## the reaction SiH4* → SiH3* + H* on Cu(111)
harmonic transition-state theory on RPBE//rev-vdW-DF2 results
remark: the reactant is unbound in this method, so this means little
log10 of the rate constant of the forward reaction in s⁻¹ at 200 °C: 13.0
log10 of the rate constant of the forward reaction in s⁻¹ at 300 °C: 13.1
log10 of the rate constant of the forward reaction in s⁻¹ at 400 °C: 13.1

## the reaction CH3CHNHCH3* → CH3CNHCH3* + H* on Rh(111)
harmonic transition-state theory on rev-vdW-DF2 results
remark: this method missed its lab check on barriers
log10 of the rate constant of the forward reaction in s⁻¹ at 200 °C: 8.9
log10 of the rate constant of the forward reaction in s⁻¹ at 300 °C: 9.6
log10 of the rate constant of the forward reaction in s⁻¹ at 400 °C: 10.1
log10 of the reverse rate constant in s⁻¹ at 300 °C, per site at unit coverages: 6.8

## HBr_ads → Br_ads + H_ads on tetragonal-phase MoSi$_2$(112), Si-terminated
harmonic transition-state theory on optB88-vdW//rev-vdW-DF2 results
remark: the same calculation in rev-vdW-DF2 missed its lab check on barriers
log10 of the rate constant of the forward reaction in s⁻¹ at 200 °C: 12.1
log10 of the rate constant of the forward reaction in s⁻¹ at 300 °C: 12.1
log10 of the rate constant of the forward reaction in s⁻¹ at 400 °C: 12.1
log10 of the reverse rate constant in s⁻¹ at 300 °C, per site at unit coverages: -2.8
log10 of the probability of reaction per surface impingement from the gas at 300 °C: -0.1

## the reaction RuO4* → RuO3* + O* on Ru(0001) precovered with 11.8 H per nm², 1.02 nm² cell
harmonic transition-state theory on RPBE//rev-vdW-DF2 results
remark: it may split as it lands; may be too fast, as any rise to the separated fragments isn't counted
log10 of the rate constant of the forward reaction in s⁻¹ at 200 °C: 9.1
log10 of the rate constant of the forward reaction in s⁻¹ at 300 °C: 9.6
log10 of the rate constant of the forward reaction in s⁻¹ at 400 °C: 10.1

## BHOH* dissociation to BOH* + H* at the (111) surface of molybdenum
harmonic transition-state theory on optB88-vdW//rev-vdW-DF2 results
remark: the same calculation in rev-vdW-DF2 missed its lab check on barriers
log10 of the rate constant of the forward reaction in s⁻¹ at 200 °C: 10.8
log10 of the rate constant of the forward reaction in s⁻¹ at 300 °C: 11.2
log10 of the rate constant of the forward reaction in s⁻¹ at 400 °C: 11.5
log10 of the reverse rate constant in s⁻¹ at 300 °C, per site at unit coverages: 10.1

## adsorbed CoH(PF$_3$)$_4$ + adsorbed H → adsorbed Co(PF$_3$)$_4$ + adsorbed H$_2$ on Si-terminated CoSi$_2$(111)
harmonic transition-state theory on RPBE//rev-vdW-DF2 results
remark: probably too high; only an estimate, as no saddle converged
log10 of the forward rate constant in s⁻¹ at 200 °C, per site at unit coverages: 2.8
log10 of the forward rate constant in s⁻¹ at 300 °C, per site at unit coverages: 5.2
log10 of the forward rate constant in s⁻¹ at 400 °C, per site at unit coverages: 6.8

## decomposition of chemisorbed or physisorbed CH$_2$CC to surface-bound CHCC and H on Al/Rh-terminated RhAl(110)
harmonic transition-state theory on r²SCAN+rVV10//rev-vdW-DF2 results
remark: the same calculation in rev-vdW-DF2 missed its lab check on barriers
log10 of the rate constant of the forward reaction in s⁻¹ at 200 °C: 2.1
log10 of the rate constant of the forward reaction in s⁻¹ at 300 °C: 4.0
log10 of the rate constant of the forward reaction in s⁻¹ at 400 °C: 5.4
log10 of the reverse rate constant in s⁻¹ at 300 °C, per site at unit coverages: 6.0

## CH$_3$Cl_ads → CH$_3$_ads + Cl_ads on aluminum-terminated theta-phase CuAl$_2$(001)
harmonic transition-state theory on RPBE//rev-vdW-DF2 results
log10 of the rate constant of the forward reaction in s⁻¹ at 200 °C: 9.0
log10 of the rate constant of the forward reaction in s⁻¹ at 300 °C: 9.7
log10 of the rate constant of the forward reaction in s⁻¹ at 400 °C: 10.2
log10 of the reverse rate constant in s⁻¹ at 300 °C, per site at unit coverages: -7.5
log10 of the probability of reaction per surface impingement from the gas at 300 °C: -5.4

## TaCl* → Ta* + Cl* on Si-terminated TaSi$_2$(10$\bar{1}$2)
harmonic transition-state theory on optB88-vdW//rev-vdW-DF2 results
remark: the same calculation in rev-vdW-DF2 missed its lab check on barriers
log10 of the rate constant of the forward reaction in s⁻¹ at 200 °C: -5.0
log10 of the rate constant of the forward reaction in s⁻¹ at 300 °C: -2.0
log10 of the rate constant of the forward reaction in s⁻¹ at 400 °C: 0.1
log10 of the reverse rate constant in s⁻¹ at 300 °C, per site at unit coverages: 10.0

## decomposition of chemisorbed or physisorbed CH$_3$O to surface-bound CH$_3$ and O on Al/Co-terminated CoAl(110)
harmonic transition-state theory on r²SCAN+rVV10//rev-vdW-DF2 results
remark: the same calculation in rev-vdW-DF2 missed its lab check on barriers; the slab's lower magnetic state isn't used
log10 of the rate constant of the forward reaction in s⁻¹ at 200 °C: -3.1
log10 of the rate constant of the forward reaction in s⁻¹ at 300 °C: -0.3
log10 of the rate constant of the forward reaction in s⁻¹ at 400 °C: 1.7
log10 of the reverse rate constant in s⁻¹ at 300 °C, per site at unit coverages: -7.6

## the reaction Ir(CH2CHCH2)(CO)2* → Ir(CH2CHCH2)(CO)* + CO* on Ir(211)
harmonic transition-state theory on r²SCAN+rVV10//rev-vdW-DF2 results
remark: the same calculation in rev-vdW-DF2 missed its lab check on barriers
log10 of the rate constant of the forward reaction in s⁻¹ at 200 °C: 12.4
log10 of the rate constant of the forward reaction in s⁻¹ at 300 °C: 12.5
log10 of the rate constant of the forward reaction in s⁻¹ at 400 °C: 12.5
log10 of the reverse rate constant in s⁻¹ at 300 °C, per site at unit coverages: 5.4

## elementary step SiHI* + * → SiI* + H* on Mo$_5$Si$_3$(110) with Si termination
harmonic transition-state theory on r²SCAN+rVV10//rev-vdW-DF2 results
remark: the same calculation in rev-vdW-DF2 missed its lab check on barriers
log10 of the rate constant of the forward reaction in s⁻¹ at 200 °C: 8.3
log10 of the rate constant of the forward reaction in s⁻¹ at 300 °C: 9.1
log10 of the rate constant of the forward reaction in s⁻¹ at 400 °C: 9.6
log10 of the reverse rate constant in s⁻¹ at 300 °C, per site at unit coverages: 6.4

## scission of HCO* into CO* and H* on the (011) face of PtSi terminated by Si (axes b < a < c)
harmonic transition-state theory on RPBE//rev-vdW-DF2 results
log10 of the rate constant of the forward reaction in s⁻¹ at 200 °C: 10.3
log10 of the rate constant of the forward reaction in s⁻¹ at 300 °C: 11.1
log10 of the rate constant of the forward reaction in s⁻¹ at 400 °C: 11.6
log10 of the reverse rate constant in s⁻¹ at 300 °C, per site at unit coverages: 6.5

## the reaction SiCl3CH3* → SiCl2CH3* + Cl* on Si-terminated Mo3Si(110)
harmonic transition-state theory on rev-vdW-DF2 results
remark: this method missed its lab check on barriers
log10 of the rate constant of the forward reaction in s⁻¹ at 200 °C: 8.4
log10 of the rate constant of the forward reaction in s⁻¹ at 300 °C: 9.0
log10 of the rate constant of the forward reaction in s⁻¹ at 400 °C: 9.4
log10 of the reverse rate constant in s⁻¹ at 300 °C, per site at unit coverages: 1.5
log10 of the probability of reaction per surface impingement from the gas at 300 °C: -3.3

## decomposition of chemisorbed or physisorbed Ni(CH$_2$CHCH$_2$) to surface-bound Ni(CH$_2$CHCH) and H on Al/Ni-terminated NiAl(110)
harmonic transition-state theory on rev-vdW-DF2 results
remark: this method missed its lab check on barriers
log10 of the rate constant of the forward reaction in s⁻¹ at 200 °C: 0.4
log10 of the rate constant of the forward reaction in s⁻¹ at 300 °C: 2.4
log10 of the rate constant of the forward reaction in s⁻¹ at 400 °C: 3.9
log10 of the reverse rate constant in s⁻¹ at 300 °C, per site at unit coverages: 6.9

## bond scission of adsorbed Ti(C$_6$H$_6$)$_2$ that gives Ti(C$_6$H$_6$)* and C$_6$H$_6$* on Si-terminated C54-type TiSi$_2$(111)
harmonic transition-state theory on RPBE//rev-vdW-DF2 results
remark: the saddle is mainly another motion than the bond's breaking; the reactant is unbound in this method, so this means little
log10 of the rate constant of the forward reaction in s⁻¹ at 200 °C: 6.7
log10 of the rate constant of the forward reaction in s⁻¹ at 300 °C: 7.9
log10 of the rate constant of the forward reaction in s⁻¹ at 400 °C: 8.7

## the reaction Ti(NH2)F3* → Ti(NH)F3* + H* on N/Ti-terminated TiN(100)
harmonic transition-state theory on RPBE//rev-vdW-DF2 results
log10 of the rate constant of the forward reaction in s⁻¹ at 200 °C: -1.6
log10 of the rate constant of the forward reaction in s⁻¹ at 300 °C: 0.9
log10 of the rate constant of the forward reaction in s⁻¹ at 400 °C: 2.6
log10 of the reverse rate constant in s⁻¹ at 300 °C, per site at unit coverages: 7.1